Relaxed structures from a DFT study of As on Ga's site near the interface of Al2O3 on In0.5Ga0.5As(110)

They can include metastable forms and reference structures, such as a clean host or a free molecule. Learned potentials proposed many of the starting structures, and made any amorphous part.

A periodic cell (Al60As55Ga29H4In24O90), relaxed in r2SCAN:
262
Lattice="11.849 0 0 0 12.4576 0 0.4713 -0.3127 30.4117" pbc="T T T"
As 1.749 4.141 0.065
As 1.608 8.245 0.183
As 7.313 8.315 0.196
As 1.65 0.015 0.286
As 7.822 4.149 0.419
Ga 3.13 6.246 0.476
Ga 8.816 6.482 0.631
Ga 9.079 1.888 0.653
Ga 8.943 10.034 0.733
Ga 2.826 2.114 0.828
Ga 2.727 10.32 0.791
As 7.718 12.289 0.795
H 8.517 12.296 2.084
In 0.296 4.126 2.255
In 6.102 4.244 2.442
As 10.477 6.204 2.464
In 0.288 8.287 2.461
In 0.179 12.369 2.474
As 10.506 2.049 2.617
As 4.481 2.159 2.624
As 4.46 6.257 2.574
In 6.138 8.301 2.583
As 4.39 10.282 2.581
As 10.431 10.271 2.656
In 5.83 12.417 2.69
As 1.732 -0.033 4.611
Ga 8.986 1.921 4.639
As 7.64 4.014 4.606
As 1.699 4.132 4.554
As 9.877 5.043 4.606
Ga 3.151 6.148 4.647
As 7.797 8.088 4.569
As 1.774 8.231 4.614
Ga 8.899 10.242 4.647
Ga 3.074 2.078 4.686
Ga 3.081 10.343 4.677
As 7.583 12.356 4.661
In 6.132 8.297 6.544
In 0.111 8.297 6.626
In 0.127 -0.053 6.687
As 10.379 2.022 6.708
As 4.465 2.058 6.743
In 0.194 4.074 6.729
As 4.487 6.229 6.713
As 4.466 10.328 6.71
As 10.345 10.351 6.674
In 6.041 -0.038 6.776
In 6.06 4.153 6.76
As 10.404 6.164 6.77
As 1.689 8.247 8.737
As 7.628 8.27 8.736
Ga 3.076 10.319 8.744
As 7.658 -0.052 8.831
As 1.724 -0.05 8.771
Ga 3.101 2.021 8.827
Ga 9.035 2.009 8.799
As 1.757 4.097 8.82
As 7.663 4.083 8.823
Ga 3.095 6.194 8.755
Ga 8.957 6.194 8.829
Ga 9.026 10.324 8.766
As 4.463 6.175 10.809
In 6.059 8.245 10.834
In 11.977 8.264 10.85
As 4.472 10.323 10.779
As 10.368 10.338 10.833
In 6.048 -0.043 10.908
In 11.985 -0.045 10.861
As 4.45 2.018 10.912
As 10.373 2.028 10.889
In 6.048 4.093 10.899
In 11.982 4.093 10.892
As 10.381 6.175 10.874
Ga 3.161 10.323 12.85
Ga 8.924 10.354 12.844
As 1.762 -0.086 12.926
Ga 3.115 6.174 12.864
As 7.619 8.233 12.941
As 1.76 8.257 12.9
As 7.596 -0.015 13.013
Ga 3.115 2.005 13.015
Ga 8.985 2.031 12.965
As 1.767 4.094 12.955
As 7.612 4.112 13.011
Ga 9.001 6.175 12.953
In 11.855 -0.111 14.865
In 11.952 8.328 14.939
As 10.269 10.291 14.855
As 4.578 10.392 14.862
As 10.455 2.049 14.975
In 12.044 4.101 15.044
As 4.383 6.165 14.975
As 10.436 6.174 14.994
In 6.008 8.217 15.031
In 6.008 4.087 15.127
As 4.455 2 15.155
In 6.235 -0.006 15.305
Ga 2.619 6.463 16.686
Ga 3.033 10.326 16.733
As 1.61 -0.084 16.923
Ga 8.919 10.269 16.919
Ga 2.801 2.035 17.019
As 7.922 3.84 16.987
Ga 9.019 6.031 17.006
As 1.394 8.498 17.145
As 7.572 8.067 17.164
Ga 9.591 1.777 17.302
As 1.504 4.266 17.325
As 7.811 -0.016 17.439
H 4.003 10.459 17.978
H 7.165 3.989 18.292
O 3.589 6.633 18.327
O 10.326 9.98 18.282
O 10.815 2.812 18.452
O 3.399 1.44 18.901
O 9.974 5.538 18.858
O 10.462 0.478 19.035
O 4.976 4.053 19.139
Al 11.34 4.429 19.091
Al 10.976 11.336 19.201
Al 2.1 0.133 19.288
Al 3.784 5.272 19.4
Al 3.856 7.835 19.582
Al 7.033 8.429 19.612
O 5.156 9.014 19.576
Al 9.733 9.091 19.717
O 8.041 9.86 19.679
O 0.783 11.172 19.73
O 8.756 7.649 19.877
Al 11.164 1.813 19.962
Al 4.019 2.671 19.996
O 6.259 11.551 20.068
O 2.771 4.071 20.238
O 3.191 11.269 20.25
O 1.103 1.353 20.275
Al 8.996 6.015 20.254
Al 4.846 10.601 20.326
O 5.93 2.285 20.417
Al 6.239 4.002 20.395
O 0.706 5.691 20.416
O 2.291 8.355 20.353
O 7.342 5.375 20.538
O 4.511 6.485 20.529
Al 1.875 10.098 20.537
O 10.94 3.595 20.741
O 11.28 8.531 20.661
Al 6.306 0.66 20.763
O 10.061 10.734 20.759
Al 8.091 11.184 20.761
Al 0.78 7.384 20.899
O 8.038 0.511 21.109
O 6.687 7.933 21.388
Al 1.654 4.601 21.5
Al 5.93 6.307 21.609
O 10.664 1.179 21.691
O 3.542 2.134 21.683
Al 1.852 1.773 21.805
O 5.44 4.484 21.921
O 9.821 5.918 21.876
Al 11.167 9.941 21.971
O 5.232 0.397 22.082
O 4.964 10.17 22.102
Al 9.004 1.392 22.232
Al 10.208 4.185 22.248
O 1.176 9.955 22.154
O 7.749 10.468 22.391
O 1.132 3.188 22.533
Al 6.444 9.24 22.544
O 8.738 3.127 22.608
O 2.615 5.429 22.723
O 0.56 7.07 22.713
O 1.411 0.484 22.968
Al 4.814 1.96 23.003
Al 10.619 7.14 23.005
Al 11.463 0.408 23.063
O 5.189 6.581 23.179
O 10.406 8.868 23.174
Al 4.747 11.589 23.24
Al 4.315 5.015 23.343
O 11.023 11.229 23.298
O 8.928 0.422 23.714
O 11.123 4.372 23.735
Al 1.953 9.653 23.717
O 2.881 8.171 23.827
O 6.443 1.951 23.892
Al 1.952 6.609 23.92
Al 7.945 11.368 23.946
Al 7.587 3.287 24.11
O 4.266 3.405 24.055
O 3.196 10.883 24.14
O 4.085 0.721 24.169
O 6.123 8.728 24.181
O 6.247 11.669 24.192
Al 0.461 2.982 24.319
O 11.174 1.544 24.376
Al 4.516 7.641 24.406
Al 2.339 0.551 24.497
O 6.922 4.746 24.65
O 10.118 6.704 24.629
Al 10.703 10.023 24.596
O 3.586 6.019 24.916
O 0.682 9.664 24.911
O 2.056 2.225 24.969
O 8.848 10.253 24.955
Al 9.495 1.262 25.232
Al 5.992 0.649 25.278
O 8.813 2.905 25.349
Al 11.225 5.325 25.274
O 0.896 6.39 25.397
Al 3.685 2.782 25.592
O 12.085 3.832 25.878
Al 6.543 8.507 25.899
O 2.041 -0.213 26.049
O 7.711 0.454 25.964
Al 3.317 11.018 25.98
O 7.512 7.008 26.07
O 4.81 8.17 26.13
Al 9.263 7.027 26.159
O 5.02 1.803 26.345
Al 6.843 5.306 26.281
O 4.925 11.462 26.311
O 10.761 10.318 26.368
Al 3.77 5.604 26.648
O 2.982 3.982 26.749
O 10.181 5.638 26.767
O 2.51 9.7 26.826
Al 0.642 9.942 26.769
Al 8.971 10.095 26.785
O 10.077 1.405 26.883
O 7.124 9.816 26.927
O 5.365 5.424 27.075
Al 1.171 6.816 27.146
Al 8.977 3.045 27.152
Al 1.316 3.667 27.286
O 9.439 8.368 27.285
O 2.889 6.956 27.44
O 7.726 4.306 27.479
Al 3.728 8.559 27.523
O 12.134 8.273 27.584
Al 7.915 0.335 27.731
Al 5.748 10.73 27.7
Al 1.753 0.309 27.838
O 0.937 1.964 27.827
O 0.724 5.276 27.961
O 0.49 11.446 27.964
O 9.068 11.46 27.981
Al 4.962 1.212 28.089
O 3.395 0.552 28.232
Al 11.078 1.846 28.243
O 6.276 -0.125 28.305
O 8.028 1.988 28.27
O 10.396 3.497 28.319
Al 10.838 5.204 28.358
O 4.723 9.581 28.489
Al 10.65 8.25 28.625
Al 10.716 11.473 28.788
Al 6.943 3.323 28.852
O 5.422 2.571 29.041
O 10.483 6.602 29.355
O 10.693 0.699 29.505
O 10.581 9.808 29.491
H 4.671 5.976 29.739

A periodic cell (Al60As55Ga29H4In24O90), relaxed in r2SCAN:
262
Lattice="11.849 0 0 0 12.4576 0 0.4713 -0.3127 30.4117" pbc="T T T"
As 7.333 8.288 0.147
As 1.609 4.135 0.164
As 1.571 8.226 0.207
As 1.58 12.441 0.293
As 7.786 4.129 0.422
Ga 3.058 6.195 0.495
Ga 9.056 1.905 0.637
Ga 8.858 6.452 0.582
Ga 8.923 10.033 0.711
Ga 2.68 10.309 0.797
As 7.717 12.285 0.809
Ga 2.717 2.088 0.852
H 8.527 12.298 2.089
In 0.257 4.088 2.426
As 10.473 6.21 2.439
In 5.985 8.263 2.418
In 6.043 4.114 2.463
In 0.303 8.273 2.513
In 0.175 12.362 2.518
As 10.479 2.025 2.624
As 4.391 2.084 2.624
As 4.415 6.168 2.574
As 4.341 10.293 2.593
As 10.435 10.256 2.632
In 5.834 12.399 2.71
As 8.251 6.182 3.524
As 7.611 4.027 4.618
As 7.571 8.333 4.574
Ga 9.071 1.988 4.682
Ga 3.044 2.065 4.728
As 1.672 4.128 4.658
Ga 3.112 6.156 4.656
As 1.723 8.214 4.703
Ga 3.059 10.297 4.719
Ga 9.062 10.349 4.688
As 1.728 12.396 4.652
As 7.605 12.405 4.682
As 10.188 6.173 6.599
In 0.133 -0.051 6.731
In 11.886 4.232 6.749
As 4.443 6.162 6.739
As 4.496 10.311 6.722
As 10.409 10.311 6.736
In 6.056 -0.04 6.803
As 4.466 2.045 6.76
As 10.408 2.035 6.751
In 6.077 4.131 6.804
In 11.889 8.113 6.753
In 6.074 8.2 6.775
As 1.746 -0.054 8.794
Ga 3.08 2.043 8.837
Ga 9.022 2.025 8.816
As 1.703 4.099 8.789
As 7.702 4.118 8.849
Ga 3.067 6.172 8.805
Ga 9.156 6.172 8.795
As 7.708 8.222 8.812
As 1.715 8.252 8.776
Ga 3.098 10.311 8.774
Ga 9.014 10.332 8.78
As 7.661 -0.047 8.857
As 4.476 6.162 10.827
As 4.496 10.316 10.801
As 10.375 10.329 10.84
In 11.987 -0.05 10.875
In 6.043 -0.034 10.928
As 4.448 2.031 10.915
As 10.381 2.027 10.897
In 6.074 4.089 10.909
In 12 4.089 10.91
As 10.405 6.167 10.939
In 6.075 8.23 10.861
In 11.993 8.255 10.881
Ga 8.929 10.353 12.848
As 1.774 -0.088 12.931
Ga 3.125 6.17 12.878
As 1.776 8.258 12.927
Ga 3.172 10.32 12.865
As 7.604 -0.012 13.022
Ga 3.126 2.003 13.024
Ga 8.996 2.032 12.972
As 1.782 4.088 12.97
As 7.623 4.111 13.032
Ga 9.018 6.172 12.987
As 7.633 8.229 12.965
In 11.863 -0.113 14.865
As 10.275 10.292 14.858
As 4.59 10.395 14.874
As 10.467 2.048 14.977
As 4.391 6.164 14.987
As 10.452 6.175 15.022
In 6.011 8.217 15.042
In 11.961 8.333 14.958
In 6.011 4.084 15.139
In 12.055 4.1 15.051
As 4.464 1.996 15.163
In 6.245 -0.005 15.314
Ga 2.624 6.468 16.689
Ga 3.048 10.338 16.743
As 1.614 -0.081 16.924
Ga 8.924 10.269 16.918
Ga 2.808 2.035 17.02
As 7.928 3.838 16.994
Ga 9.028 6.028 17.017
As 7.579 8.064 17.167
As 1.409 8.509 17.161
Ga 9.593 1.781 17.293
As 1.514 4.268 17.331
As 7.821 -0.015 17.443
H 4.021 10.488 17.986
H 7.185 3.97 18.311
O 3.597 6.634 18.327
O 10.333 9.98 18.278
O 10.819 2.813 18.446
O 3.407 1.439 18.901
O 9.981 5.54 18.857
O 10.469 0.478 19.032
O 4.981 4.055 19.134
Al 11.346 4.429 19.083
Al 10.982 11.337 19.193
Al 2.105 0.134 19.285
Al 3.787 5.271 19.395
Al 3.863 7.834 19.583
Al 7.039 8.43 19.607
O 5.161 9.013 19.57
Al 9.738 9.094 19.713
O 8.045 9.861 19.675
O 0.787 11.173 19.729
O 8.763 7.652 19.877
Al 11.169 1.814 19.954
Al 4.027 2.672 19.992
O 6.264 11.553 20.06
O 2.778 4.07 20.237
Al 8.999 6.018 20.249
O 3.194 11.273 20.25
O 1.107 1.355 20.269
Al 4.85 10.602 20.312
O 5.936 2.287 20.412
Al 6.245 4.004 20.387
O 0.714 5.695 20.412
O 2.3 8.356 20.356
O 7.347 5.378 20.535
O 4.515 6.483 20.528
Al 1.882 10.099 20.532
O 10.946 3.598 20.734
O 11.285 8.532 20.659
Al 6.312 0.662 20.751
O 10.065 10.736 20.753
Al 8.097 11.187 20.753
Al 0.788 7.387 20.893
O 8.043 0.513 21.102
O 6.691 7.934 21.383
Al 1.658 4.604 21.494
Al 5.937 6.307 21.604
O 10.667 1.184 21.684
O 3.549 2.134 21.679
Al 1.859 1.776 21.795
O 5.448 4.483 21.917
O 9.824 5.921 21.868
Al 11.173 9.946 21.963
O 5.243 0.401 22.076
O 1.181 9.959 22.148
O 4.969 10.172 22.09
Al 9.008 1.394 22.225
Al 10.207 4.188 22.235
O 7.752 10.474 22.385
O 1.139 3.189 22.526
Al 6.448 9.245 22.535
O 8.738 3.13 22.6
O 2.62 5.429 22.719
O 0.565 7.074 22.707
O 1.416 0.489 22.96
Al 4.822 1.961 22.996
Al 10.623 7.147 22.99
Al 11.468 0.412 23.053
O 5.196 6.58 23.175
O 10.41 8.875 23.167
Al 4.751 11.59 23.226
Al 4.32 5.015 23.336
O 11.027 11.234 23.29
O 8.93 0.426 23.709
O 11.125 4.374 23.717
Al 1.958 9.654 23.708
O 2.886 8.172 23.82
O 6.445 1.951 23.893
Al 1.957 6.612 23.911
Al 7.945 11.373 23.94
O 4.271 3.406 24.05
Al 7.589 3.288 24.104
O 3.203 10.881 24.13
O 4.087 0.721 24.159
O 6.127 8.731 24.171
O 6.245 11.667 24.187
Al 0.463 2.985 24.299
O 11.18 1.546 24.367
Al 4.522 7.642 24.397
Al 2.343 0.56 24.486
O 6.924 4.745 24.647
O 10.12 6.71 24.612
Al 10.705 10.028 24.587
O 3.59 6.022 24.912
O 0.687 9.67 24.902
O 8.85 10.257 24.946
O 2.058 2.231 24.967
Al 9.504 1.265 25.224
Al 5.989 0.646 25.275
O 8.816 2.904 25.342
Al 11.225 5.33 25.252
O 0.898 6.392 25.385
Al 3.69 2.786 25.585
O 12.082 3.835 25.856
Al 6.548 8.511 25.888
O 2.05 -0.208 26.038
O 7.709 0.449 25.959
Al 3.322 11.02 25.965
O 7.516 7.011 26.061
Al 9.267 7.03 26.143
O 4.815 8.176 26.119
O 5.009 1.795 26.342
Al 6.845 5.31 26.277
O 4.926 11.468 26.311
O 10.764 10.326 26.358
Al 3.775 5.609 26.644
O 2.988 3.985 26.744
O 10.183 5.636 26.743
O 2.515 9.706 26.817
Al 0.647 9.949 26.754
Al 8.974 10.101 26.774
O 10.084 1.406 26.876
O 7.126 9.819 26.92
Al 8.976 3.044 27.144
O 5.369 5.435 27.074
Al 1.175 6.819 27.131
Al 1.314 3.666 27.248
O 9.446 8.373 27.266
O 2.892 6.962 27.434
O 7.726 4.306 27.473
Al 3.732 8.563 27.508
O 12.146 8.281 27.568
Al 7.909 0.332 27.723
Al 5.749 10.729 27.696
Al 1.751 0.316 27.813
O 0.939 1.973 27.816
O 0.736 5.271 27.94
O 0.489 11.457 27.95
O 9.068 11.462 27.977
Al 4.952 1.206 28.089
Al 11.079 1.852 28.239
O 6.274 -0.128 28.306
O 3.383 0.547 28.252
O 8.025 1.985 28.256
O 10.393 3.501 28.307
Al 10.849 5.203 28.329
O 4.726 9.577 28.484
Al 10.66 8.259 28.602
Al 6.937 3.316 28.838
Al 10.718 11.48 28.781
O 5.413 2.574 29.024
O 10.493 6.609 29.305
O 10.686 0.707 29.501
O 10.579 9.811 29.484
H 4.584 5.896 29.744

A periodic cell (Al60As55Ga29H4In24O90, charge +1, net moment 1 μB), relaxed in r2SCAN:
262
Lattice="11.849 0 0 0 12.4576 0 0.4713 -0.3127 30.4117" pbc="T T T"
As 1.682 4.122 0.117
As 1.655 8.228 0.156
As 7.356 8.276 0.159
As 1.655 12.431 0.298
As 7.826 4.138 0.418
Ga 3.113 6.186 0.464
Ga 9.089 1.89 0.62
Ga 8.878 6.454 0.598
Ga 8.944 10.037 0.706
Ga 2.8 2.09 0.824
Ga 2.77 10.295 0.772
As 7.739 12.28 0.797
H 8.548 12.298 2.078
In 0.275 4.086 2.332
As 10.508 6.197 2.436
In 6.05 8.2 2.427
In 0.326 8.252 2.413
In 6.12 4.171 2.457
In 0.202 12.351 2.485
As 10.504 2.02 2.609
As 4.475 2.113 2.615
As 4.437 6.158 2.574
As 10.462 10.24 2.62
As 4.418 10.257 2.596
In 5.859 12.394 2.686
Ga 9.058 1.983 4.645
As 1.71 4.112 4.567
As 7.633 4.051 4.63
As 9.065 6.18 4.631
As 1.76 8.213 4.61
As 7.603 8.286 4.594
As 1.746 12.392 4.622
Ga 3.084 2.046 4.685
Ga 3.139 6.148 4.657
Ga 3.09 10.304 4.683
Ga 9.051 10.333 4.653
As 7.614 12.393 4.665
In 0.152 -0.057 6.702
As 10.377 2 6.728
In 0.145 4.055 6.667
As 4.454 6.15 6.734
In 6.046 8.22 6.745
In 0.145 8.269 6.67
As 4.477 10.318 6.716
As 10.384 10.331 6.715
In 6.064 -0.052 6.785
As 4.45 2.015 6.751
In 6.053 4.089 6.771
As 10.406 6.163 6.8
As 1.724 -0.062 8.79
As 7.657 -0.056 8.847
Ga 3.074 2.024 8.832
Ga 9.03 2.007 8.83
As 1.697 4.093 8.784
As 7.658 4.074 8.832
Ga 3.069 6.163 8.787
As 1.71 8.242 8.768
As 7.665 8.247 8.796
Ga 3.088 10.317 8.77
Ga 9.024 10.331 8.792
Ga 8.988 6.162 8.876
As 4.457 6.153 10.818
As 4.479 10.314 10.794
As 10.366 10.325 10.846
In 11.981 -0.059 10.883
In 6.036 -0.042 10.925
As 4.432 2.017 10.908
As 10.37 2.014 10.907
In 6.047 4.077 10.922
In 11.982 4.073 10.905
As 10.39 6.159 10.912
In 6.048 8.226 10.874
In 11.977 8.253 10.873
As 1.762 -0.096 12.935
Ga 3.111 6.161 12.88
As 1.761 8.247 12.913
Ga 3.157 10.313 12.866
Ga 8.911 10.346 12.855
As 7.587 -0.021 13.021
Ga 3.112 1.996 13.027
Ga 8.98 2.021 12.989
As 1.765 4.082 12.96
As 7.607 4.1 13.027
Ga 8.993 6.161 12.981
As 7.617 8.222 12.961
In 11.851 -0.121 14.873
In 11.937 8.316 14.944
As 10.263 10.284 14.855
As 4.571 10.382 14.873
As 10.452 2.037 14.987
As 4.381 6.156 14.983
As 10.431 6.161 15.005
In 6.005 4.079 15.15
In 12.038 4.09 15.051
In 6 8.208 15.051
As 4.452 1.994 15.157
In 6.223 -0.014 15.316
Ga 2.611 6.459 16.689
Ga 3.014 10.314 16.736
As 1.61 -0.087 16.92
Ga 8.912 10.263 16.92
Ga 2.797 2.036 17.018
As 7.925 3.824 16.995
Ga 9.015 6.018 17.019
As 1.375 8.488 17.146
As 7.571 8.06 17.167
Ga 9.603 1.75 17.325
As 1.503 4.264 17.322
As 7.804 -0.025 17.436
H 3.981 10.43 17.982
H 7.162 3.979 18.296
O 3.586 6.639 18.325
O 10.326 9.987 18.275
O 10.819 2.821 18.45
O 3.399 1.446 18.893
O 9.973 5.542 18.852
O 10.465 0.489 19.015
O 4.978 4.061 19.131
Al 11.342 4.439 19.091
Al 10.976 11.344 19.192
Al 2.101 0.137 19.285
Al 3.788 5.28 19.398
Al 3.859 7.842 19.579
Al 7.034 8.436 19.61
O 5.159 9.021 19.573
Al 9.735 9.098 19.713
O 8.043 9.867 19.675
O 0.783 11.18 19.724
O 8.758 7.656 19.868
Al 11.168 1.822 19.958
Al 4.021 2.678 19.987
O 6.26 11.558 20.063
O 2.772 4.078 20.23
Al 8.995 6.023 20.248
O 3.192 11.277 20.245
O 1.104 1.358 20.268
O 2.291 8.363 20.345
Al 4.848 10.607 20.324
O 5.93 2.291 20.407
Al 6.241 4.008 20.387
O 0.704 5.697 20.406
O 7.343 5.382 20.532
O 4.515 6.492 20.525
Al 1.876 10.106 20.53
O 10.942 3.602 20.737
O 11.278 8.538 20.659
Al 6.308 0.667 20.755
O 10.063 10.746 20.752
Al 8.091 11.191 20.756
Al 0.78 7.391 20.889
O 8.041 0.519 21.1
O 6.692 7.939 21.385
Al 1.654 4.609 21.492
Al 5.935 6.313 21.603
O 10.664 1.183 21.68
O 3.547 2.139 21.673
Al 1.857 1.78 21.794
O 5.443 4.489 21.915
O 9.82 5.928 21.867
Al 11.167 9.951 21.965
O 5.241 0.405 22.079
O 1.176 9.965 22.147
O 4.968 10.177 22.099
Al 9.005 1.399 22.225
Al 10.204 4.195 22.238
O 7.75 10.476 22.388
O 1.137 3.194 22.525
Al 6.447 9.246 22.54
O 8.738 3.134 22.602
O 2.617 5.436 22.715
O 0.562 7.078 22.703
O 1.414 0.493 22.959
Al 4.819 1.969 22.993
Al 10.62 7.152 22.992
Al 11.466 0.416 23.052
O 5.193 6.587 23.172
O 10.409 8.88 23.172
Al 4.753 11.596 23.233
Al 4.317 5.022 23.333
O 11.025 11.239 23.294
O 8.926 0.431 23.709
O 11.125 4.381 23.719
Al 1.954 9.66 23.706
O 2.883 8.179 23.822
O 6.445 1.96 23.891
Al 1.955 6.618 23.908
Al 7.946 11.376 23.942
O 4.269 3.412 24.047
Al 7.59 3.296 24.104
O 3.199 10.889 24.129
O 4.088 0.732 24.165
O 6.127 8.735 24.176
O 6.247 11.675 24.195
Al 0.461 2.99 24.299
O 11.176 1.552 24.365
Al 4.52 7.648 24.398
Al 2.344 0.562 24.485
O 10.119 6.713 24.616
Al 10.706 10.034 24.593
O 6.923 4.751 24.651
O 3.591 6.026 24.91
O 0.687 9.677 24.907
O 2.055 2.233 24.968
O 8.852 10.265 24.954
Al 9.501 1.271 25.222
Al 5.997 0.664 25.269
O 8.816 2.912 25.345
Al 11.224 5.335 25.254
O 0.899 6.395 25.385
Al 3.691 2.786 25.58
O 12.079 3.838 25.859
Al 6.546 8.514 25.893
O 2.052 -0.206 26.038
O 7.711 0.463 25.962
Al 3.321 11.017 25.963
O 7.514 7.015 26.068
Al 9.264 7.033 26.145
O 4.813 8.181 26.124
O 5.017 1.805 26.346
Al 6.844 5.313 26.281
O 4.92 11.465 26.319
O 10.766 10.325 26.372
Al 3.779 5.61 26.638
O 2.991 3.987 26.74
O 10.186 5.646 26.753
O 2.515 9.707 26.823
Al 0.651 9.948 26.759
Al 8.971 10.102 26.779
O 10.082 1.407 26.876
O 7.126 9.819 26.927
Al 8.976 3.047 27.146
O 5.369 5.434 27.082
Al 1.18 6.817 27.129
Al 1.319 3.669 27.245
O 9.443 8.372 27.276
O 2.896 6.96 27.435
O 7.726 4.308 27.48
Al 3.732 8.564 27.516
O 12.148 8.276 27.575
Al 7.909 0.337 27.725
Al 5.747 10.731 27.699
Al 1.757 0.324 27.802
O 0.941 1.976 27.814
O 0.739 5.272 27.946
O 0.498 11.463 27.958
O 9.067 11.465 27.982
Al 4.958 1.212 28.087
Al 11.084 1.855 28.23
O 6.275 -0.125 28.309
O 3.384 0.569 28.255
O 8.032 1.989 28.27
O 10.395 3.502 28.312
Al 10.853 5.204 28.333
O 4.726 9.58 28.498
Al 10.662 8.254 28.601
Al 6.94 3.321 28.842
Al 10.721 11.479 28.768
O 5.422 2.568 29.046
O 10.501 6.604 29.334
O 10.699 0.71 29.5
O 10.584 9.809 29.483
H 4.676 5.883 29.75
